uranium antimonide (USb2) [P4/nmm, tetragonal] by PBEsol+SOC → density of states within about 0.4 eV of the Fermi level 1.643 states/eV per atom, largest spin moment on one atom 1.417 μB, largest orbital moment on one atom, in size 2.473 μB; vs measured: ordered moment = 1.9 μB (ZrSiS type, for U)
Nb3CN2 [P-6m2, hexagonal] by r2SCAN+SOC → density of states within about 0.4 eV of the Fermi level 0.389 states/eV per atom
Nb5Mo4Co intermetallic [P4/mmm, tetragonal], (110) surface plane, 9.0 Å thick film by r²SCAN → net magnetic moment 0.16 μB/atom
magnesium aluminum indium telluride (Mg2AlIn3Te8) [C2, monoclinic] by MGGAC → hole mass (harmonic mean over directions) 0.634 m_e
TiRhCuAl [F-43m], neutral Al-on-Ti antisite, 32-atom cell by r2SCAN+D3(BJ) → density of states within about 0.4 eV of the Fermi level 0.594 states/eV per atom
Al3As2Sb [Pmn21, orthorhombic], substitutional Be impurity at the Al site (next to 4 As), 1 of 12 replaced by HSE06 → calculated widest gap near the Fermi level 1.128 eV, calculated gap between filled and empty levels 0.000 eV
RbGeVCl6 [P312, trigonal] by HSE06 → largest spin moment on one atom 1.826 μB
Li4Si2SeS5 [Cm, monoclinic] by LDA → hole mass (harmonic mean over directions) 1.384 m_e, energy of mixing from Li2SiS3 and Li2SiSe3 in the Cmc21 structure 1.585 meV/atom
Ag5Al2 intermetallic [R-3m, rhombohedral], (10-11) surface plane, 5.0 Å thick film by PBEsol (remark: doubtful: the cells may differ in a second way, such as a distortion that only some of them made, so their differences needn't come from the stated change) → work function 4.37 eV
In5AlN2As4 [P3m1, trigonal], neutral N vacancy (4-fold site), supercell of 36 atoms by PBEsol → density of states within about 0.4 eV of the Fermi level 0.183 states/eV per atom
NbAlCo2 intermetallic [I-4m2, tetragonal] by LDA → density of states within about 0.4 eV of the Fermi level 0.780 states/eV per atom
Ti2N [P-31m], (10-11) surface, 12.9 Å film by LDA → work function 2.94 eV
strontium magnesium gold germanide (SrMgAu2Ge2) [P-3m1, trigonal] by PBEsol → lowest optical phonon at the zone centre (negative if imaginary) 53.17 cm⁻¹
CdHg4SSe4(100) slab [I-4m2, tetragonal], 6.4 Å thick film by HSE06 → ionization energy 5.88 eV
Sc2Rh6B [Fm-3m], (111) surface, 18.3 Å film by MS1 (remark: doubtful: it includes the strain energy of another functional's geometry) → surface energy 2.34 J/m2
lead cadmium tin sulfide (Pb3CdSn2S6) [P-1, triclinic], neutral Cd-on-Sn antisite defect, 36-atom supercell, referenced to the pure elements by SG4 (remark: doubtful: it includes the strain energy of another functional's geometry) → formation energy 0.03 eV
platinum nickel boride (PtNi2B) [Cmcm, orthorhombic], (001) surface plane, 10.5 Å thick film by r2SCAN+rVV10 → surface energy 2.43 J/m2
hafnium zirconium titanium sulfide (Hf2ZrTi2S10) [C2/m, monoclinic], two-dimensional crystal, 1 ML by rev-vdW-DF2 → electron affinity 5.78 eV
Sc4CSn2(001) slab [I4/mmm, tetragonal], 22.2 Å thick film by rVV10 (remark: doubtful: it includes the strain energy of another functional's geometry) → surface energy 0.75 J/m2
Sn4GeS4Se6 [Cm, monoclinic], two-dimensional crystal, 2L by rVV10 → calculated band gap 0.39 eV
silver nickel oxide (Ag2NiO2) [R-3m, rhombohedral], substitutional N impurity at the O site, 12.5% N substitution by WC (remark: doubtful) → net spin moment of the cell 1.029 μB
Ta3Mo2 intermetallic [R-3m, rhombohedral] by WC → density of states within about 0.4 eV of the Fermi level 0.761 states/eV per atom
Sc2Zn3Si [Fmmm], neutral Sc vacancy (next to 2 Sc, 2 Si and 10 Zn), 36-atom cell, from the pure elements by PET-OMat-S (machine-learned potential) → formation energy 2.39 eV
GaAl6P3As4 [P-1, triclinic], neutral Ga-on-Al antisite defect (next to 1 As and 5 P), 28-atom supercell, referenced to the pure elements by PET-MAD-S 1.6 (machine-learned potential) → formation energy 0.64 eV
Ag3VS3Se [R3m, rhombohedral], substitutional Mg impurity at the Ag site, 1 of 12 replaced by PBEsol (remark: doubtful) → calculated widest gap near the Fermi level 0.337 eV
calcium tin nitride (Ca4Sn2N) [I41/amd, tetragonal], substitutional P impurity at the N site, 1 of 4 replaced by HSE12s → density of states within about 0.4 eV of the Fermi level 0.414 states/eV per atom
TiMnPdCd [Pmmm] by PBEsol (remark: doubtful) → density of states within about 0.4 eV of the Fermi level 0.832 states/eV per atom, spin polarisation near the Fermi level -43.34 %, largest spin moment on one atom 2.430 μB
Zr2InGa2 intermetallic [P4/mbm, tetragonal], neutral Zr self-interstitial, 30-atom supercell, referenced to the pure elements by vdW-DF3-opt1 (remark: doubtful: it includes the strain energy of another functional's geometry) → formation energy -0.22 eV
zirconium iron silicide (ZrFe4Si2) [P42/mnm, tetragonal], (100) surface plane, 10.3 Å thick film by PBEsol → surface energy 2.92 J/m2
In2Ga3AsSb4 [R3m, rhombohedral] by PET-MAD-S 1.6 (machine-learned potential) → bulk modulus 48 GPa
gallium vanadium oxide (Ga4VO8) [C2/m, monoclinic], substitutional Sn impurity at the Ga site (4-fold site), 1 of 8 replaced by BLYP (remark: doubtful: it includes the strain energy of another functional's geometry) → substitution energy 2.72 eV
ScAuGa intermetallic [P63/mmc, hexagonal], (11-20) surface plane, 4.4 Å thick film by r²SCAN → surface energy 1.41 J/m2